Compound  Symmetry  Method  Remark  Formation enthalpy [eV per atom]  measured
SbAlPAs  P3m1  RPBE  doubtful: it relaxed to a cell whose proportions differ from the given one's by over 8%  -0.1  -
Na6GeWO8  P2  PBEsol  -  -1.9  -
Pb3ZrTi2O9  Cmmm  LAK  doubtful: it includes the strain energy of another functional's geometry  -2.7  -
GeBi2Sb2S7  P-3m1  rev-vdW-DF2  -  -0.4  -
ordered Sn0.5Ge0.1Si0.4  Imm2  r²SCAN  doubtful: it includes the strain energy of another functional's geometry  0.1  -
bixbyite indium oxide  Ia-3  PBE+D3  doubtful: it includes the strain energy of another functional's geometry  -1.6  formation enthalpy = -926 kJ/mol (C-M2O3 type, 298 K)
SrCrIn4  Cmcm  PBE  -  -0.1  -
LiInO2 (lithium indium oxide)  Cmmm  PBEsol  -  -1.7  -
CdZnS2  P-6m2  LDA  -  -0.6  -
Zr3Ta3Mo2Si4  Amm2  r²SCAN  -  -0.6  -
SnWTe4  P3m1  rev-vdW-DF2  -  0.1  -
ordered Zr0.5Hf0.5Si2  F222  PET-OMat-S (machine-learned potential)  -  -0.5  -